AgPdBF6 [No. 1]
functional: DFT (r2SCAN)
remark: signs depend on the cell's orientation
electro-optic coefficient r33: -0.88 pm/V
electro-optic coefficient r43: 0.85 pm/V
electro-optic coefficient r63: 0.76 pm/V
electro-optic coefficient r53: -0.64 pm/V
electro-optic coefficient r32: -0.38 pm/V
electro-optic coefficient r61: 0.38 pm/V

BiAgSr2 [No. 225]
functional: r2SCAN + SOC
remark: The undoped crystal's own electrons and holes change the coefficient by 10 μV/K or more up to 10¹⁹ per cm³ at 300 K, up to 10²⁰ at 600 K and up to 10²⁰ at 900 K, and the second set's often at heavier doping and lower temperature too. Those values, of which some even have their sign reversed, hang on the gap, and on giving electrons and holes the same relaxation time. r2SCAN usually makes a gap too narrow. HSE06 gives these bands a gap of 0.04 eV
undoped Seebeck coefficient at room temperature in the density-of-states scattering model: 106 uV/K
undoped Seebeck coefficient at 600 K in the density-of-states scattering model: 62 uV/K
undoped Seebeck coefficient at 900 K in the density-of-states scattering model: 46 uV/K

GaTlSe2 [No. 140], n-type conduction
functional: HSE06 + SOC
Seebeck coefficient S at room temperature and doping concentration 1e+18 cm⁻³: -367 uV/K
Seebeck coefficient S at room temperature and doping concentration 1e+19 cm⁻³: -181 uV/K
Seebeck coefficient S at room temperature and doping concentration 1e+20 cm⁻³: -59 uV/K

AgYSe2 [No. 19]
functional: DFT (r2SCAN)
conduction-band Fröhlich electron–phonon coupling constant: 1.65
stabilisation energy of the electron polaron: 44 meV
m*_pol (electron): 1.4 m₀
α_h: 1.24
h⁺ polaron binding energy: 33 meV
hole polaron effective mass: 0.71 m₀

GaCr2C [No. 194], at 600 kelvin
functional: DFT (r2SCAN)
100 × F_cubic/F_harmonic at classical thermal displacements: 20
% of heat-carrying phonon scattering from 4ph processes: 12
percentage of κ_lat carried by phonon coherences: 2

SnTe2S6 [C2/m], holes
functional: r2SCAN + SOC
remark: The undoped crystal's own electrons and holes change the coefficient by 10 μV/K or more up to 10¹⁸ per cm³ at 600 K and up to 10¹⁹ at 900 K, and the second set's often at heavier doping and lower temperature too. Those values hang on the gap, and on giving electrons and holes the same relaxation time. r2SCAN usually makes a gap too narrow. HSE06 gives these bands a gap of 1.13 eV
Seebeck coefficient S at T = 600 K and doping concentration 1e+18 cm⁻³: 726 uV/K
Seebeck coefficient S at T = 600 K and doping concentration 1e+19 cm⁻³: 537 uV/K
Seebeck coefficient S at T = 600 K and doping concentration 1e+20 cm⁻³: 339 uV/K
Seebeck coefficient S at T = 600 K and doping concentration 1e+21 cm⁻³: 144 uV/K

Zn2Sc [No. 194]
functional: DFT (r2SCAN)
ħω_p: 3.3 eV
root-mean-square Fermi velocity: 0.29 ×10⁶ m/s
spin-summed Fermi-level DOS: 0.80 per eV per atom
electron–phonon mass-enhancement parameter λ: 0.46
transport EPC parameter: 0.47
phonon energy ħω where cumulative λ_tr(ω) reaches λ_tr/2: 18 meV

ZnMgGeO4 [No. 91], at 300 kelvin
functional: DFT (r2SCAN)
100 × F_cubic/F_harmonic at classical thermal displacements: 14
% of heat-carrying phonon scattering from 4ph processes: 3
percentage of κ_lat carried by phonon coherences: 3